Calculated properties

Ta-site Zr (ZrTa) in TaWMoCo9 (No. 160) (1 in every 4 substituted) was studied in PET-OMat-S (machine-learned potential), where its substitution energy E_sub equals 0.2 eV.

In-site Pb (PbIn) in LaZnIn (No. 186) (1 in every 8 substituted) was studied in MS1 (remark: doubtful: it includes the strain energy of another functional's geometry), where its substitution energy E_sub equals 0.0 eV.

Within DFT-r2SCAN, Cd-site Hg (HgCd) (site 1 of 2) in ordered Cd0.5Zn0.5S (No. 8) (1 in every 8 substituted) is found to have a substitution energy E_sub of 1.2 eV.

Se substituting for O in MgO2 (Pa-3) (1 in 32) was studied in BLYP (remark: doubtful: it includes the strain energy of another functional's geometry), where its substitution energy E_sub equals 3.4 eV.